formula & space group & system & method & remark & surface energy [J m-2] \\
\hline
ZnCd$_{2}$SeTe$_{2}$(010) surface & Imm2, No. 44 & 8.7 Å film & PBEsol & doubtful: it includes the strain energy of another functional's geometry & 0.31 \\
Sn$_{2}$KAsBr$_{2}$(11$\bar{2}$0) surface & P$\bar{6}$m2, No. 187 & 8.3 Å film & PBEsol & - & 0.26 \\
delta′-dititanium nitride(001) surface & I4$_{1}$/amd, No. 141 & 4.4 Å film & SevenNet-l3i5 (machine-learned potential) & - & 1.39 \\
titanium aluminum oxide (TiAlO3) & R-3 & (11-20) surface, 9.9 Å slab & SevenNet-0 (machine-learned potential) & - & 1.23 \\
wurtzite CdS & P63mc & (10-10) surface, 10.7 Å film & PBE & doubtful: it includes the strain energy of another functional's geometry & 0.32 \\
Pb$_{2}$MgCa$_{2}$Sr(100) surface & Pmn2$_{1}$, No. 31 & 5.1 Å film & PBEsol & doubtful: it includes the strain energy of another functional's geometry & 0.60 \\
NiPtCoFe(110) surface & P4mm, No. 99 & 7.3 Å film & r2SCAN & doubtful: it includes the strain energy of another functional's geometry & 2.14 \\
HgCdSeTe(11$\bar{2}$0) surface & R3m, No. 160 & 9.1 Å film & PBE & - & 0.15 \\